Crystal  Case  Functional  Remark  Isotropic ⁹¹Zr hyperfine coupling a [MHz]
baddeleyite (zirconium dioxide)  defect pair of a carbon-for-oxygen substitution and a fluorine-for-oxygen substitution (C_O–F_O), charge 0, spin 1/2, on the O site with 4 Zr at a mean 2.21 Å and the O site with 3 Zr at a mean 2.09 Å, about C1 symmetry, nucleus: Zr with 6 O at 2.08 to 2.26 Å and 1 C at 2.27 Å, 2.27 Å from the atom with the most spin  r2SCAN on HSE06 geometries  this charge is never the stable one; the isotropic part is numerically unsure by about 3 MHz; the isotropic part lacks core polarization; in a test radical the isotropic part was over 25% off the all-electron value  -35.7